First-principles data

crystal; symmetry; theory; result
Y3Rh4Sn; R-3m, #166; DFT (r2SCAN); "Y 4d projected DOS at the Fermi level (states/eV per Y atom) 0.37; Rh 4d projected DOS at the Fermi level (states/eV per Rh atom) 0.77; Sn 5s projected DOS at the Fermi level (states/eV per Sn atom) 0.036; Sn 5p projected DOS at the Fermi level (states/eV per Sn atom) 0.68"
ScZr2Fe9; R-3m, #166; DFT (r2SCAN); E_f -0.12 eV per atom